{"compound": "clean InN(0001) 2x2, In adatom model", "system": "neutral Ca atom on In's site, 1.30 nm² cell", "method": "HSE06-D3(BJ)//r²SCAN+rVV10", "remark": "r2SCAN+rVV10 missed its lab check; includes a rearrangement of the surface; its electronic state is in doubt; the polar slab has an unscreened field; the reference's carrier lies at the surface, so it depends on that one's depth", "energy of segregation from the 5th atomic layer into an adatom's place (negative when favoured) [eV]": 1.27, "segregation energy from the fifth atomic layer to an adatom-bearing site in the top atomic layer (negative if favorable) [eV]": -0.57, "segregation energy from the fifth atomic layer to a threefold top-layer site (negative if favourable) [eV]": -0.79, "segregation energy from the fifth to the third atomic layer (negative if favorable) [eV]": 0.02}